F5 In1 Zr1 in P21/c
functional: r²SCAN
highest phonon frequency: 621 cm-1
mean phonon frequency: 245 cm-1
Debye temperature of the mean phonon frequency: 470 K
widest phonon gap: 23 cm-1
zero point energy: 45.5 meV/atom
isochoric specific heat at 298 K: 0.501 J/(g K)

Cs3 F9 Ga2 in P63/mmc
functional: r²SCAN
highest phonon frequency: 577 cm-1
mean phonon frequency: 230 cm-1
Debye temperature of the mean phonon frequency: 441 K
widest phonon gap: 55 cm-1
zero point energy: 42.8 meV/atom
isochoric specific heat at 298 K: 0.430 J/(g K)

Ge1 In2 N4 Zn1 in I-42m
functional: r²SCAN
highest phonon frequency: 717 cm-1
highest longitudinal phonon frequency at gamma: 715 cm-1
mean phonon frequency: 369 cm-1
Debye temperature of the mean phonon frequency: 708 K
widest phonon gap: 113 cm-1
zero point energy: 68.7 meV/atom

O6 Sb1 Sc1 Ti1 in P-31c
functional: r²SCAN
highest phonon frequency: 746 cm-1
highest longitudinal phonon frequency at gamma: 746 cm-1
mean phonon frequency: 390 cm-1
Debye temperature of the mean phonon frequency: 749 K
widest phonon gap: 11 cm-1
zero point energy: 72.6 meV/atom

WMo in Fd-3m
functional: r²SCAN
highest phonon frequency: 257 cm-1
mean phonon frequency: 182 cm-1
Debye temperature of the mean phonon frequency: 349 K
widest phonon gap: 0 cm-1
zero point energy: 33.9 meV/atom
isochoric specific heat at 298 K: 0.167 J/(g K)

EuBi2O4Br in P4/mmm
functional: r²SCAN
highest phonon frequency: 565 cm-1
mean phonon frequency: 245 cm-1
Debye temperature of the mean phonon frequency: 470 K
widest phonon gap: 30 cm-1
zero point energy: 45.6 meV/atom
isochoric specific heat at 298 K: 0.242 J/(g K)

Ca3 Ga1 P3 in Cmce
functional: r²SCAN
highest phonon frequency: 365 cm-1
highest longitudinal phonon frequency at gamma: 365 cm-1
mean phonon frequency: 196 cm-1
Debye temperature of the mean phonon frequency: 375 K
widest phonon gap: 9 cm-1
zero point energy: 36.4 meV/atom

stannic fluoride in I41/a
functional: r²SCAN
highest phonon frequency: 553 cm-1
mean phonon frequency: 317 cm-1
Debye temperature of the mean phonon frequency: 608 K
widest phonon gap: 14 cm-1
zero point energy: 58.9 meV/atom
isochoric specific heat at 298 K: 0.517 J/(g K)